Computed values

Crystal, Space group, Theory, Bulk modulus [GPa]
BaSrAl, I4mm, r2SCAN, 17
Sc6Mg5Zn, Cmmm, r2SCAN, 55
WC-type ZrSe, P-6m2, r2SCAN, 126
NaBa3Ir2O9, P63/mmc, r2SCAN, 91
primitive tetragonal HoRh4B4, -, r2SCAN, 246
La2Sc4Ge3O2, I4/mmm, r2SCAN, 90
ordered Ba0.25Sr0.5Ca0.25, Fm-3m, r2SCAN, 12
ZrV4Mo5, P4/mmm, r2SCAN, 210
HfNb3Fe8, P3m1, r2SCAN, 167
LaPd4Sn2, I4/mcm, r2SCAN, 123
Cu3(PO4)F3, R3, r2SCAN, 44
TaNiB, Cmcm, r2SCAN, 273
Cs2Cu2ZrTe4, C222, r2SCAN+rVV10, 27
Ca2LaInO, P4/mmm, r2SCAN, 60
ordered Pd3In0.5Al0.5, P4/mmm, r2SCAN, 170
Sc6Ni16Ga7, Fm-3m, r2SCAN, 146
Ca3La2Ru2, C2/m, r2SCAN, 31
Ca2PdPt3, R-3m, r2SCAN, 137
Al2Hf5N3, R-3m, r2SCAN, 181
TiPt12Ga3, P4/mmm, r2SCAN, 242
ZrReSi, P-62m, r2SCAN, 221
Nb2V3Mo2, R-3m, r2SCAN, 186
SrHfTeO6, P-31c, r2SCAN, 97
RuSiP3O11, R-3c, r2SCAN, 59